crystal	space group	system	functional	remark	result
tetragonal Fe2ZnAl	I4/mmm	mercury substituting for zinc (Hg_Zn), 1/9 substitution	DFT (PBEsol)	-	substitution energy 1.18 eV
ZrNi2In5	I4/mmm	(100) surface, 4.3 Å film	hybrid DFT (HSE06)	-	theoretical band-gap energy 0.00 eV
La2Cu4Ga3Sn	P-4m2	neutral Cu-on-Ga antisite (4-fold site), 30-atom cell	r²SCAN+SOC	-	DOS near EF (about ±0.4 eV) 0.516 states/eV per atom
orthorhombic NbTe5	Cmcm	tantalum substituting for niobium (Ta_Nb), 1/6 substitution	TM	doubtful: it includes the strain energy of another functional's geometry	substitution energy 0.38 eV
monoclinic AgNCO	P2_1/m	cadmium substituting for silver (Cd_Ag), 1/8 substitution	DFT (LDA)	doubtful: it includes the strain energy of another functional's geometry	substitution energy 0.22 eV
NaCdSb	P4/nmm	Cu substituting for Cd, 1 in 8	DFT (r2SCAN)	-	substitution energy 0.65 eV
monoclinic La2FeCoCGe2	Cm	-	hybrid DFT (HSE06)	doubtful: it includes the strain energy of another functional's geometry	E_form -0.31 eV atom⁻¹
orthorhombic Ti6AuGa5 (001)	Immm	thickness t = 5.9 Å	DFT (LDA)	doubtful: it includes the strain energy of another functional's geometry	surface energy 1.98 J m⁻²
tetragonal SrNiPb3	I4mm	-	DFT (r2SCAN)	-	DOS near EF (about ±0.4 eV) 0.399 states/eV per atom
orthorhombic ordered Sc0.5Al0.5N	Pmm2	neutral aluminum vacancy (V_Al) (site 1 of 3), supercell size: 48 atoms, reference: pure elements	PET-OMat-S (machine-learned potential)	-	formation enthalpy 6.77 eV
monoclinic BaMo2O6	C2/m	-	DFT (r2SCAN)	-	mean nearest-neighbour (NN) distance of molybdenum for a coordination number of 6 1.990 Å
monoclinic Be3SeS2	C2/m	-	PET-OMat-S+D3(BJ) (machine-learned potential)	-	VRH shear modulus G 25.27 GPa; VRH Young's modulus 62.69 GPa; highest zone-center phonon frequency of the computed cell 623.8 cm⁻¹; ΔH_mix relative to BeSe (P-3m1) and BeS (P-3m1) 2.539 meV atom⁻¹; ν (Hill average) 0.240